Simulation summary

According to PET-OMat-S (machine-learned potential), orthorhombic OsTi3 (Immm) has a bulk modulus of 150 GPa.
At the DFT-PBEsol level, WRuCu2 (Ama2) shows a bulk modulus of 249 GPa.